{"formula": "dangling bond of N3≡Ga• type near the SiO2 interface with both polar faces of Al0.25Ga0.75N", "case": "0.6 Å into the Al0.25Ga0.75N from interface 1, the metal face, (0001), of Al0.25Ga0.75N against SiO2, total charge 0, reaction: among the atoms of Ga-H + HF, a step that breaks Ga-H and O-H and forms Al-F, Ga-O, Ga-O and H-H", "xc": "r2SCAN", "remark": "one path at one site in one model; a more direct path may be much lower; may include a change elsewhere in the stack; more than one step, with one saddle converged; only H's modes are counted, with one too many at the saddle; not checked against measurements", "ΔE_ZPE‡ (forward, H) [eV]": -0.114, "ZPE(TS) − ZPE(initial state), D isotope [eV]": -0.081, "ZPE(transition state) − ZPE(final state) for hydrogen [eV]": -0.032, "zero-point vibrational energy correction to the reverse activation barrier, deuterium isotope [eV]": -0.023, "ΔE_ZPE (reaction, H) [eV]": -0.082, "ZPE correction to the reaction energy (D) [eV]": -0.058}